Calculated properties

With ωB97X-D3(BJ), we obtain for the transition state of the gas-phase addition Nb((CH3)3CN)(N(CH3)2)3 + BH3 → NbH(BH2NC(CH3)3)(N(CH3)2)3 (singlet path, step 2 of 2) a B–H distance (bond broken in the reaction) of 2.02 Å, a B-H Mayer bond order (bond broken by the reaction) of 0.15, a niobium–hydrogen distance for the bond that the reaction forms of 1.77 Å, a Mayer bond order of the Nb–H bond formed in the reaction of 0.82, a boron–nitrogen distance for the bond that the reaction forms of 1.41 Å and a Mayer bond order of the B–N bond formed in the reaction of 1.24.